Relaxed structures from a DFT study of C on Hf's site near the interface of amorphous HfO2 on amorphous InGaZn4O7

They can include metastable forms and reference structures, such as a clean host or a free molecule. Learned potentials proposed many of the starting structures, and made any amorphous part.

A periodic cell (CGa11Hf39In11O157Zn44), relaxed in r2SCAN:
263
Lattice="11 0 0 0 11 0 0 0 26.5684" pbc="T T T"
O 4.392 8.624 0.148
O 2.971 6.476 0.643
O 10.968 7.11 0.55
In 1.464 2.502 0.853
O 6.793 8.97 0.886
O 9.728 9.488 0.852
Zn 0.18 10.768 1.046
Zn 7.352 7.104 1.11
O 6.187 5.548 1.309
Zn 5.896 1.792 1.425
Zn 2.862 8.361 1.441
O 1.323 4.474 1.479
O 1.857 9.946 1.548
O 5.161 10.976 1.529
In 8.005 10.511 1.574
O 10.856 1.561 2.011
Zn 4.427 5.987 1.954
Zn 3.324 0.043 2.195
Zn 10.182 7.914 2.183
O 7.794 1.436 2.317
O 2.622 1.847 2.485
O 5.369 3.264 2.538
Zn 5.563 9.13 2.475
O 8.897 4.111 2.677
Zn 6.919 4.353 2.697
Ga 9.301 2.347 2.774
O 8.435 7.244 2.776
O 4.268 7.794 2.848
Zn 1.475 5.164 3.235
O 3.456 5.426 3.62
O 7.069 9.936 3.554
Zn 0.988 1.827 3.723
In 3.74 3.206 3.743
O 0.114 6.49 3.654
O 10.272 9.153 3.909
O 3.998 10.555 4.034
In 9.041 5.695 4.123
Zn 5.809 0.21 4.359
O 1.726 3.519 4.446
O 9.979 1.858 4.503
Zn 8.221 8.681 4.459
O 7.082 4.869 4.62
Ga 3.675 7.073 4.552
O 2.209 8.32 4.578
Zn 10.156 10.918 4.726
Ga 0.416 7.933 4.772
O 5.058 2.045 4.999
O 1.275 0.267 5.087
Ga 2.745 10.003 5.192
Zn 6.378 3.349 5.491
O 8.271 7.18 5.669
O 5.056 7.376 5.712
Zn 1.048 4.667 5.94
O 10.045 4.935 5.862
Zn 9.579 3.037 6.1
Zn 6.525 6.129 6.103
O 8.894 10.377 6.098
O 2.341 6.051 6.365
O 6.028 10.797 6.35
Ga 1.209 1.312 6.647
O 0.085 7.921 6.573
Zn 4.697 1.253 6.727
O 7.791 2.403 6.711
Zn 5.357 8.966 6.774
Ga 7.681 0.489 6.938
O 0.479 2.958 6.922
O 5.355 4.519 6.884
O 3.289 9.439 6.903
In 9.462 6.55 7.323
O 2.886 1.08 7.367
Zn 10.195 9.548 7.361
Zn 3.721 5.3 7.515
Zn 1.99 7.638 7.577
O 0.117 0.265 7.703
O 7.625 5.524 7.999
O 5.311 1.993 8.399
In 6.601 3.642 8.414
O 6.333 8.294 8.374
Ga 2.699 10.433 8.499
O 7.718 0.26 8.747
Zn 0.648 3.826 8.717
O 10.678 5.513 8.72
O 9.403 8.356 8.737
O 3.506 6.854 8.925
O 1.475 9.057 8.87
O 2.607 4.081 8.967
Zn 3.429 2.324 9.194
Ga 0.247 0.902 9.438
Zn 4.614 8.364 9.496
In 6.696 6.444 9.635
O 4.207 10.236 9.611
Zn 5.702 0.61 9.794
O 2.059 0.828 9.783
O 10.594 2.561 9.771
In 7.71 9.335 9.771
O 5.337 4.859 10.073
Zn 8.355 1.406 10.31
In 10.929 8.89 10.311
O 7.398 3.132 10.394
Ga 10.256 5.852 10.441
O 10.123 10.835 10.37
In 3.288 5.42 10.498
O 4.437 1.835 10.875
O 8.421 6.073 10.886
O 6.083 8.033 10.903
O 0.568 7.019 11.062
O 7.091 10.948 11.144
Zn 5.592 3.294 11.407
O 8.969 8.783 11.474
In 3.195 0.268 11.603
Zn 10.867 2.605 11.738
Zn 8.433 4.228 11.661
O 10.455 4.526 11.763
O 1.611 9.808 11.847
Zn 2.178 8.024 11.997
O 3.772 6.926 12.084
O 9.128 1.674 12.218
Zn 9.227 10.635 12.151
O 2.277 4.576 12.291
Zn 8.265 7.327 12.521
Ga 5.184 8.092 12.593
O 4.65 9.902 12.585
O 1.155 1.568 12.659
Zn 0.646 5.689 12.871
Zn 6.358 10.85 12.93
O 5.142 4.038 13.147
O 3.693 1.209 13.547
Zn 2.291 2.802 13.505
Zn 3.664 5.3 13.468
O 6.506 7.056 13.473
Zn 0.931 10.827 13.49
O 8.22 4.163 13.616
O 6.548 1.676 13.68
O 1.405 7.372 13.662
Ga 8.282 2.301 13.757
O 9.66 6.638 13.794
O 10.149 10.017 13.777
Zn 6.469 5.053 14.138
Zn 10.707 8.204 14.283
O 7.148 9.646 14.322
Zn 4.064 10.467 14.612
Hf 4.899 2.327 14.75
O 4.522 8.45 14.716
O 2.067 10.084 14.969
O 9.165 1.433 15.076
O 3.16 3.362 15.136
O 0.182 4.443 15.079
O 3.248 6.041 15.195
Hf 2.571 7.908 15.27
Hf 9.262 5.416 15.379
Hf 8.773 10.376 15.359
Hf 6.532 7.941 15.525
O 7.35 6.032 15.704
O 5.511 4.005 15.843
O 4.921 0.74 16.041
C 0.636 3.727 16.061
O 0.666 7.915 16.095
O 8.561 8.381 16.086
O 0.168 2.567 16.293
O 8.347 3.845 16.253
O 10.43 10.104 16.479
O 7.686 0.406 16.728
Hf 3.629 4.828 16.748
O 1.5 4.181 16.896
O 5.246 6.499 16.957
Hf 1.395 10.246 16.987
Hf 8.906 2.11 17.119
O 2.907 8.802 17.134
O 5.931 9.041 17.092
O 9.821 6.082 17.195
Hf 6.711 4.674 17.446
Hf 10.151 8.071 17.443
Hf 5.905 0.036 17.724
O 1.933 0.944 17.741
Hf 4.41 7.864 18.215
O 10.137 1.008 18.332
O 7.349 2.814 18.301
O 4.873 4.153 18.311
O 3.002 6.183 18.263
O 10.152 3.567 18.353
Hf 0.832 2.413 18.525
O 0.429 9.372 18.615
O 7.652 5.883 18.792
O 8.815 8.688 18.912
O 4.639 9.887 18.933
O 7.382 0.179 19.175
O 5.098 1.491 19.192
O 2.246 3.738 19.305
Hf 9.533 5.21 19.306
O 0.291 6.873 19.363
Hf 9.298 10.643 19.611
O 5.632 7.447 19.814
Hf 4.156 3.228 20
Hf 1.88 5.676 20.015
Hf 7.167 2.005 20.327
Hf 7.648 7.755 20.298
Hf 1.065 8.758 20.409
O 0.565 1.983 20.501
O 8.543 3.747 20.52
O 2.798 7.606 20.503
O 2.346 10.362 20.481
Hf 4.332 10.977 20.543
O 8.951 1.182 20.846
O 10.91 4.705 20.81
O 8.964 6.493 20.988
O 10.844 10.338 21.046
O 3.302 1.685 21.128
O 5.842 3.43 21.077
O 3.589 5.04 21.133
O 8.328 9.543 21.303
O 6.099 0.566 21.476
Hf 9.974 2.789 21.578
Hf 4.684 7.388 21.66
Hf 1.554 0.735 21.813
O 4.675 9.458 21.876
O 10.939 7.999 22.09
O 6.681 8.015 22.16
O 1.429 5.993 22.286
Hf 10.216 5.912 22.5
O 5.735 5.895 22.63
O 7.81 2.51 22.691
Hf 6.538 10.079 22.746
O 10.829 1.164 22.945
Hf 6.541 4.075 22.945
Hf 9.856 9.871 22.855
O 1.737 3.299 22.96
O 1.675 9.719 22.951
Hf 2.969 4.721 23.103
O 10.29 3.943 23.241
O 3.558 7.296 23.341
O 8.265 5.496 23.432
Hf 1.522 7.723 23.485
O 4.625 3.498 23.619
O 8.26 10.887 23.577
O 2.362 1.016 23.75
O 8.822 8.273 23.797
Hf 7.099 7.081 24.09
O 5.712 0.579 24.24
Hf 0.537 2.486 24.481
O 10.954 6.707 24.486
O 6.01 8.883 24.51
Hf 7.748 1.525 24.668
O 10.811 9.637 24.704
Hf 4.053 1.908 24.845
O 2.462 5.691 24.844
Zn 9.132 4.152 24.928
O 7.184 3.601 24.967
Hf 1.85 10.452 24.964
O 9.54 2.094 25.114
O 5.596 6.119 25.248
O 2.168 8.439 25.283
Hf 3.921 7.182 25.462
O 2.391 2.908 25.595
Hf 9.846 8.092 25.655
O 3.649 0.04 25.758
O 10.983 4.102 25.762
O 8.192 6.982 25.906
O 0.817 0.866 26.035
Hf 5.547 10.195 26.071
O 7.271 0.403 26.328
Zn 5.915 4.407 26.265
O 5.125 2.599 26.358
Hf 1.11 5.633 26.41

A periodic cell (CGa11Hf39In11O157Zn44), relaxed in r2SCAN:
263
Lattice="11 0 0 0 11 0 0 0 26.5684" pbc="T T T"
O 4.398 8.594 0.112
O 2.963 6.451 0.638
O 10.956 7.098 0.562
In 1.465 2.515 0.855
O 6.772 8.957 0.911
O 9.71 9.478 0.895
Zn 7.339 7.1 1.124
Zn 0.134 10.782 1.061
O 6.172 5.544 1.307
Zn 5.897 1.786 1.436
Zn 2.865 8.354 1.415
O 1.874 9.964 1.383
O 1.299 4.479 1.474
O 5.175 10.968 1.521
In 7.983 10.498 1.601
O 10.846 1.568 2.025
Zn 4.419 5.993 1.962
Zn 3.322 0.05 2.126
Zn 10.161 7.906 2.191
O 7.787 1.432 2.331
O 2.623 1.846 2.474
Zn 5.537 9.133 2.507
O 5.375 3.255 2.554
O 8.887 4.117 2.687
Zn 6.912 4.362 2.701
Ga 9.289 2.354 2.786
O 8.418 7.247 2.788
O 4.232 7.796 2.85
Zn 1.47 5.175 3.22
O 3.451 5.422 3.615
O 0.111 6.503 3.647
O 7.046 9.94 3.576
Zn 0.982 1.841 3.71
In 3.735 3.207 3.741
O 10.263 9.173 3.906
O 3.997 10.574 3.98
In 9.03 5.711 4.13
Zn 5.797 0.239 4.362
O 1.72 3.525 4.437
O 9.965 1.874 4.519
Zn 8.217 8.716 4.5
O 7.072 4.888 4.623
Ga 3.634 7.06 4.58
O 2.196 8.354 4.562
Zn 10.152 10.937 4.729
Ga 0.408 7.952 4.758
O 5.054 2.063 5.011
O 1.274 0.287 5.06
Ga 2.753 10.036 5.152
Zn 6.383 3.363 5.492
O 8.259 7.196 5.682
O 5.05 7.385 5.707
Zn 1.041 4.7 5.915
O 10.039 4.962 5.862
Zn 9.572 3.065 6.11
Zn 6.52 6.144 6.107
O 8.876 10.367 6.081
O 2.371 6.098 6.276
O 6.029 10.837 6.361
Ga 1.196 1.359 6.604
O 0.08 7.921 6.556
O 7.78 2.428 6.725
Zn 4.719 1.3 6.753
Zn 5.383 8.984 6.75
Ga 7.699 0.506 6.934
O 0.482 3.007 6.908
O 5.35 4.512 6.887
O 3.331 9.488 6.857
O 2.881 1.129 7.307
In 9.451 6.579 7.338
Zn 10.223 9.567 7.346
Zn 3.716 5.327 7.46
Zn 1.99 7.672 7.528
O 0.048 0.342 7.633
O 7.601 5.559 8.008
In 6.589 3.682 8.442
O 6.351 8.357 8.377
Ga 2.694 10.472 8.413
O 5.255 2.036 8.477
O 7.713 0.314 8.746
Zn 0.607 3.862 8.711
O 10.647 5.537 8.724
O 9.4 8.401 8.723
O 1.434 9.133 8.739
O 2.585 4.154 8.896
O 3.509 6.925 8.852
Zn 3.337 2.372 9.158
Ga 0.215 0.936 9.382
Zn 4.64 8.405 9.473
O 4.184 10.287 9.598
Zn 5.706 0.639 9.746
O 2.032 0.817 9.687
In 6.743 6.502 9.669
O 10.576 2.582 9.766
In 7.731 9.406 9.778
O 5.355 4.915 10.073
In 10.962 8.934 10.264
O 10.1 10.87 10.329
Zn 8.355 1.423 10.377
O 7.373 3.148 10.44
In 3.297 5.505 10.413
Ga 10.313 5.881 10.477
O 8.46 6.115 10.902
O 0.62 7.078 10.937
O 6.048 8.081 10.907
O 4.155 2.039 10.97
O 6.974 0.047 11.112
Zn 5.585 3.361 11.4
In 3.177 0.102 11.479
O 8.956 8.87 11.47
Zn 8.464 4.269 11.682
O 10.486 4.513 11.72
Zn 10.898 2.59 11.756
O 1.598 9.719 11.781
Zn 2.084 7.915 12.041
O 3.772 6.902 12.082
O 2.405 4.544 12.15
Zn 9.421 10.648 12.193
O 9.171 1.65 12.293
O 1.301 1.486 12.413
Zn 2.83 2.689 12.485
Zn 8.268 7.403 12.523
Ga 5.161 8.068 12.63
O 4.66 9.919 12.623
Zn 6.425 10.843 12.941
Zn 0.719 5.294 13.138
O 5.08 3.963 13.222
O 6.515 7.015 13.421
O 3.784 1.297 13.528
Zn 3.67 5.352 13.461
O 8.165 4.152 13.606
Zn 1.074 10.942 13.57
O 1.421 7.145 13.665
O 10.292 10.047 13.809
O 6.672 1.604 13.881
Ga 8.396 2.324 13.867
O 9.45 6.833 13.938
Zn 6.455 5.044 14.184
Zn 10.793 8.16 14.225
O 7.289 9.62 14.253
O 10.985 4.473 14.648
Zn 4.06 10.356 14.571
O 4.579 8.276 14.664
Hf 4.976 2.233 14.797
O 2.161 9.78 14.789
O 9.347 1.506 15.202
Hf 9.419 5.322 15.315
O 3.173 5.773 15.275
Hf 2.589 7.736 15.278
Hf 6.675 7.957 15.435
Hf 8.885 10.4 15.378
O 1.757 1.117 15.502
O 7.309 6.039 15.719
O 3.058 2.932 15.811
O 5.413 3.941 15.886
O 4.902 0.581 16.002
C 1.917 2.29 15.963
O 0.703 7.841 16.071
O 8.581 8.485 16.182
O 8.303 3.843 16.255
O 10.53 10.097 16.476
O 1.026 2.881 16.627
O 7.664 0.403 16.669
Hf 1.5 10.29 16.871
Hf 3.647 4.828 17.034
O 5.189 6.354 17.065
O 2.979 8.788 17.063
O 5.937 8.955 17.053
Hf 8.836 2.135 17.189
O 9.852 6.068 17.211
Hf 6.729 4.737 17.394
Hf 10.225 8.049 17.436
Hf 5.917 10.966 17.698
O 1.939 0.755 18.108
Hf 4.447 7.878 18.184
O 10.109 0.971 18.339
O 7.303 2.807 18.317
O 10.158 3.508 18.271
O 2.939 6.254 18.299
O 4.962 4.161 18.427
O 0.576 9.303 18.542
Hf 0.785 2.27 18.649
O 7.673 5.888 18.8
O 4.665 9.847 18.94
O 2.297 3.784 18.979
O 8.895 8.648 18.963
O 7.388 0.158 19.141
O 5.088 1.443 19.169
Hf 9.572 5.189 19.241
O 0.276 6.827 19.361
Hf 9.273 10.607 19.642
O 5.623 7.432 19.822
Hf 4.138 3.172 19.998
Hf 1.829 5.636 20.052
Hf 7.157 1.996 20.312
Hf 7.665 7.694 20.284
Hf 1.067 8.749 20.375
O 8.563 3.706 20.479
Hf 4.337 10.957 20.543
O 0.567 1.988 20.619
O 2.75 7.53 20.609
O 2.383 10.283 20.618
O 10.937 4.658 20.767
O 8.928 1.151 20.867
O 8.98 6.437 20.975
O 10.853 10.315 21.035
O 3.284 1.653 21.126
O 5.817 3.376 21.088
O 3.47 4.848 21.134
O 8.323 9.527 21.319
O 6.108 0.541 21.463
Hf 9.92 2.768 21.62
Hf 4.689 7.404 21.672
Hf 1.561 0.696 21.895
O 4.711 9.446 21.888
O 10.952 7.964 22.083
O 6.708 7.968 22.159
O 1.407 5.919 22.317
Hf 10.207 5.902 22.504
O 5.686 5.857 22.587
O 7.823 2.524 22.691
Hf 6.598 10.043 22.715
Hf 9.912 9.864 22.894
O 10.808 1.091 23.001
O 1.69 3.177 22.96
Hf 6.503 4.059 22.951
O 1.559 9.714 23.049
Hf 2.907 4.607 23.116
O 10.279 3.941 23.247
O 8.246 5.483 23.43
O 3.57 7.33 23.362
Hf 1.536 7.685 23.475
O 4.601 3.456 23.626
O 8.282 10.88 23.578
O 2.385 0.943 23.803
O 8.849 8.253 23.799
Hf 7.114 7.074 24.102
O 5.721 0.583 24.251
Hf 0.501 2.442 24.522
O 10.953 6.699 24.493
O 6.067 8.89 24.496
Hf 7.73 1.5 24.672
O 2.454 5.662 24.823
O 10.756 9.677 24.803
Hf 4.056 1.867 24.869
Zn 9.11 4.139 24.928
O 7.161 3.581 24.965
O 9.514 2.095 25.139
Hf 1.835 10.408 25.06
O 5.601 6.096 25.226
O 2.127 8.381 25.303
Hf 3.914 7.138 25.455
O 2.383 2.903 25.583
Hf 9.844 8.084 25.673
O 3.665 0.018 25.796
O 10.972 4.093 25.764
O 8.179 6.984 25.919
O 0.801 0.884 26.064
Hf 5.564 10.17 26.067
O 7.286 0.379 26.334
Zn 5.906 4.392 26.271
O 5.111 2.592 26.382
Hf 1.097 5.634 26.395

A periodic cell (CGa11Hf39In11O157Zn44, charge +1, net moment 1 μB), relaxed in r2SCAN:
263
Lattice="11 0 0 0 11 0 0 0 26.5684" pbc="T T T"
O 4.398 8.602 0.105
O 2.964 6.463 0.643
O 10.953 7.1 0.57
In 1.412 2.538 0.86
O 6.745 8.96 0.941
O 9.7 9.471 0.908
Zn 0.099 10.797 1.05
Zn 7.339 7.116 1.144
O 1.885 9.996 1.214
O 6.162 5.568 1.324
Zn 5.933 1.782 1.447
Zn 2.865 8.374 1.42
O 1.293 4.499 1.484
O 5.171 10.994 1.501
In 7.98 10.477 1.639
O 10.815 1.568 2.022
Zn 4.407 6.012 1.983
Zn 3.307 0.072 2.078
Zn 10.151 7.9 2.205
O 7.767 1.426 2.34
O 2.594 1.849 2.461
O 5.335 3.269 2.489
Zn 5.511 9.14 2.54
O 8.858 4.119 2.687
Zn 6.884 4.365 2.715
Ga 9.265 2.359 2.799
O 8.407 7.253 2.797
O 4.194 7.808 2.857
Zn 1.456 5.188 3.233
O 3.446 5.419 3.618
O 0.095 6.513 3.647
O 7.025 9.942 3.591
Zn 0.962 1.848 3.71
In 3.714 3.209 3.726
O 10.251 9.184 3.907
O 3.976 10.58 3.937
In 9.01 5.717 4.137
Zn 5.773 0.25 4.361
O 1.705 3.531 4.43
O 9.953 1.879 4.521
O 2.174 8.368 4.546
Zn 8.209 8.744 4.548
O 7.044 4.893 4.617
Ga 3.596 7.05 4.612
Zn 10.15 10.944 4.744
Ga 0.391 7.961 4.762
O 1.266 0.297 5.05
O 5.046 2.082 4.985
Ga 2.746 10.045 5.134
Zn 6.378 3.37 5.515
O 8.244 7.194 5.687
O 5.041 7.398 5.696
Zn 1.032 4.71 5.912
O 10.029 4.968 5.859
Zn 9.566 3.072 6.119
Zn 6.502 6.154 6.114
O 8.858 10.355 6.076
O 2.378 6.115 6.246
O 6.012 10.852 6.351
Ga 1.19 1.371 6.597
O 0.072 7.92 6.559
Zn 4.712 1.323 6.742
O 7.773 2.429 6.718
Zn 5.371 8.993 6.749
O 3.322 9.498 6.838
Ga 7.688 0.509 6.928
O 0.479 3.019 6.903
O 5.34 4.52 6.889
O 2.876 1.138 7.291
In 9.44 6.582 7.344
Zn 10.221 9.571 7.351
Zn 3.705 5.333 7.463
Zn 1.981 7.683 7.527
O 0.027 0.358 7.613
O 7.59 5.562 8.01
O 6.343 8.363 8.369
Ga 2.69 10.482 8.399
O 5.247 2.045 8.47
In 6.575 3.693 8.454
O 7.705 0.319 8.738
Zn 0.6 3.865 8.71
O 10.644 5.54 8.721
O 9.392 8.404 8.719
O 1.419 9.152 8.724
O 3.493 6.932 8.842
O 2.579 4.163 8.886
Zn 3.33 2.381 9.157
Ga 0.205 0.939 9.368
Zn 4.635 8.408 9.464
O 4.176 10.292 9.585
Zn 5.699 0.644 9.737
O 2.024 0.827 9.67
In 6.741 6.507 9.673
O 10.566 2.584 9.759
In 7.726 9.412 9.771
O 5.347 4.921 10.072
In 10.958 8.936 10.261
O 10.095 10.871 10.317
Zn 8.351 1.429 10.369
O 7.367 3.153 10.444
In 3.288 5.512 10.409
Ga 10.314 5.882 10.477
O 8.461 6.116 10.902
O 0.623 7.08 10.927
O 6.042 8.088 10.9
O 4.151 2.04 10.965
O 6.97 0.052 11.103
Zn 5.58 3.364 11.401
In 3.169 0.105 11.463
O 8.952 8.873 11.465
Zn 10.901 2.587 11.746
Zn 8.466 4.27 11.682
O 10.49 4.512 11.72
O 1.593 9.72 11.775
Zn 2.081 7.916 12.036
O 2.408 4.544 12.148
O 3.769 6.905 12.076
Zn 9.416 10.651 12.182
O 9.172 1.653 12.286
O 1.306 1.483 12.406
Zn 2.831 2.689 12.486
Zn 8.267 7.406 12.518
Ga 5.157 8.074 12.621
O 4.653 9.924 12.615
Zn 6.419 10.847 12.929
Zn 0.725 5.286 13.137
O 5.086 3.964 13.226
O 6.51 7.019 13.415
O 3.788 1.304 13.531
Zn 3.677 5.356 13.452
O 8.174 4.157 13.611
Zn 1.072 10.934 13.553
O 1.419 7.146 13.662
O 10.288 10.049 13.801
O 6.678 1.603 13.879
Ga 8.399 2.326 13.856
O 9.441 6.84 13.943
Zn 6.463 5.051 14.177
Zn 10.791 8.163 14.209
O 7.283 9.623 14.246
Zn 4.054 10.368 14.558
O 10.995 4.483 14.659
O 4.576 8.281 14.661
Hf 4.985 2.235 14.795
O 2.159 9.787 14.788
O 9.351 1.514 15.196
Hf 9.424 5.327 15.314
O 3.182 5.78 15.268
Hf 2.587 7.742 15.267
Hf 6.669 7.961 15.42
Hf 8.88 10.408 15.363
O 1.765 1.123 15.518
O 7.309 6.045 15.722
O 3.07 2.936 15.818
O 5.423 3.944 15.89
O 4.904 0.58 16.001
C 1.93 2.294 15.979
O 0.697 7.859 16.065
O 8.573 8.498 16.18
O 8.311 3.852 16.266
O 10.522 10.116 16.471
O 7.665 0.41 16.662
O 1.047 2.888 16.654
Hf 1.493 10.288 16.862
Hf 3.664 4.828 17.015
O 5.929 8.949 17.048
O 5.192 6.348 17.073
O 2.97 8.778 17.066
Hf 8.847 2.132 17.174
O 9.854 6.075 17.221
Hf 6.734 4.74 17.392
Hf 10.207 8.06 17.414
Hf 5.917 10.951 17.682
O 1.929 0.74 18.122
Hf 4.44 7.874 18.181
O 7.304 2.793 18.302
O 10.162 3.507 18.282
O 2.937 6.232 18.296
O 10.099 0.974 18.358
O 4.962 4.15 18.431
O 0.553 9.303 18.54
Hf 0.784 2.257 18.664
O 7.682 5.883 18.82
O 4.663 9.84 18.939
O 2.293 3.759 19.029
O 8.901 8.629 18.975
O 7.391 0.131 19.132
O 5.095 1.436 19.177
Hf 9.585 5.181 19.247
O 0.289 6.816 19.393
Hf 9.276 10.592 19.648
O 5.63 7.423 19.818
Hf 4.136 3.162 19.996
Hf 1.848 5.625 20.048
Hf 7.155 1.976 20.261
Hf 7.673 7.66 20.277
Hf 1.067 8.726 20.355
O 8.55 3.684 20.488
Hf 4.343 10.943 20.545
O 0.566 1.973 20.641
O 2.766 7.529 20.596
O 2.39 10.257 20.633
O 10.937 4.644 20.779
O 8.907 1.133 20.882
O 8.972 6.405 21.018
O 10.864 10.304 21.044
O 3.286 1.634 21.137
O 5.83 3.344 21.094
O 3.516 4.876 21.128
O 8.335 9.512 21.33
O 6.12 0.528 21.461
Hf 9.909 2.746 21.628
Hf 4.7 7.391 21.658
Hf 1.561 0.668 21.893
O 4.723 9.428 21.892
O 10.969 7.957 22.084
O 6.718 7.952 22.154
O 1.421 5.917 22.316
Hf 10.25 5.885 22.504
O 5.726 5.844 22.593
Hf 6.626 10.021 22.69
O 7.877 2.53 22.764
Hf 6.506 4.03 22.923
Hf 9.939 9.828 22.9
O 10.821 1.1 23.02
O 1.771 3.208 23.015
Hf 2.966 4.659 23.117
O 1.546 9.722 23.087
O 10.331 3.926 23.245
O 3.578 7.28 23.353
O 8.259 5.404 23.522
Hf 1.55 7.69 23.474
O 4.629 3.453 23.625
O 8.304 10.844 23.596
O 2.387 0.937 23.819
O 8.877 8.202 23.781
Hf 7.122 7.066 24.096
O 5.745 0.597 24.256
Hf 0.552 2.447 24.512
O 10.981 6.689 24.502
O 6.093 8.884 24.492
Hf 7.744 1.444 24.682
Hf 4.039 1.844 24.808
O 2.483 5.641 24.848
O 10.751 9.667 24.829
Zn 9.126 4.103 24.89
O 7.118 3.521 25.012
Hf 1.836 10.399 25.121
O 9.511 2.152 25.156
O 5.609 6.094 25.226
O 2.142 8.366 25.299
Hf 3.918 7.136 25.464
O 2.458 2.86 25.642
Hf 9.846 8.069 25.683
O 3.694 0.032 25.783
O 0.028 4.072 25.766
O 8.161 7.007 25.93
O 0.776 0.904 26.049
Hf 5.582 10.159 26.07
O 7.316 0.347 26.347
O 5.23 2.622 26.348
Zn 5.929 4.454 26.293
Hf 1.111 5.649 26.403
